Simulation summary

At the r²SCAN level, Ag migration by the interstitial mechanism in ZrB2 in P6/mmm shows a Bader atomic charge of silver in the transition-state configuration of -0.50 e, a transition-state silver magnetic moment of 0 Bohr magnetons, a defect relaxation volume in the saddle-point configuration of 26.9 Å³, a shortest Ag–B separation in the transition-state geometry of 1.93 Å and a shortest Ag–Zr separation in the transition-state geometry of 2.23 Å.
According to r²SCAN, Ag diffusion by exchange with a vacancy in IrO$_2$ (iridium oxide) in P4$_2$/mnm, tetragonal (substituting for Ir, as a complex with a vacant Ir site) (remark: a structure wasn't relaxed in its final electronic state) has a Bader charge on Ag in the most stable configuration of 1.22 e, a magnetic moment of Ag in the lowest-energy state of 0 Bohr magnetons, a relaxation volume in the lowest-energy state of 0.9 Å³ and a closest Ag-O contact in the lowest-energy structure of 2.01 Å.